Computed values

We ran HSE06 on a pair made of substitutional Mn on the Ga site and substitutional As on the N site in GaN (charge -1, spin 5/2, about C3v symmetry, nucleus: Mn with 3 N at 2.05 Å and 1 As at 2.35 Å, part of the defect and with the most spin) (remark: transition-metal guests' couplings missed their lab check; the orbital term is left out, and may be large) and found that its ⁵⁵Mn isotropic hyperfine coupling constant is -88.4 MHz and its A_aniso(⁵⁵Mn) (A∥ = A_iso + 2A_aniso) is -2.18 MHz.
When substitutional Mn on the Hf site in HfSiO4 (space group I4_1/amd, no. 141) (charge -2, spin 5/2, about D2d symmetry, nucleus: Mn with 8 O at 2.17 to 2.42 Å, part of the defect and with the most spin) is calculated with HSE06 (remark: transition-metal guests' couplings missed their lab check; the orbital term is left out, and may be large), the ⁵⁵Mn isotropic hyperfine coupling constant is -175 MHz and the A_aniso(⁵⁵Mn) (A∥ = A_iso + 2A_aniso) is -1.37 MHz.